Simulation summary

ZrN contact on diamond (100) by r2SCAN => interfacial energy per unit area (γ_int) 4.05 J m-2
ScAu contact on 4H-SiC (0001) by r2SCAN => interfacial energy per unit area (γ_int) 1.59 J m-2
Sn contact on AlN (0001) by r2SCAN => interfacial energy per unit area (γ_int) 2.01 J m-2
LaSi2 contact on ZnS (001) by r2SCAN => interfacial energy per unit area (γ_int) -0.74 J m-2
Ag on BeTe(110) by r2SCAN => interfacial energy per unit area (γ_int) 0.78 J m-2
V3Ge contact on GaP (100) by r2SCAN => interfacial energy per unit area (γ_int) 0.01 J m-2
HfSi on Si(001), with segregated Sb by r2SCAN => interfacial energy per unit area (γ_int) 1.83 J m-2
Zr3Au contact on Ge (100) by r2SCAN => interfacial energy per unit area (γ_int) -0.30 J m-2
ScGa on 6H-SiC(000-1) by r2SCAN => interfacial energy per unit area (γ_int) 1.34 J m-2
TiGa3 contact on ZnO (10-10) by r2SCAN => interfacial energy per unit area (γ_int) 0.50 J m-2
In contact on GaAs (110) by r2SCAN => interfacial energy per unit area (γ_int) 0.25 J m-2
Ta2Co on O-terminated diamond(001) by r2SCAN => interfacial energy per unit area (γ_int) -3.55 J m-2
LaZn contact on ZnO (0001) by r2SCAN => interfacial energy per unit area (γ_int) -2.93 J m-2
Mg on AlGaSb2(110) by r2SCAN => interfacial energy per unit area (γ_int) 0.08 J m-2
Au2Ga contact on AlGaSb2 (001) by r2SCAN => interfacial energy per unit area (γ_int) 0.31 J m-2
Ti3Pt5 contact on ZnO (10-10) by r2SCAN => interfacial energy per unit area (γ_int) -0.30 J m-2